{"formula": "tetragonal OsB (osmium monoboride)", "sg": "I41md", "xc": "r²SCAN", "heat of formation [eV atom⁻¹]": -0.2}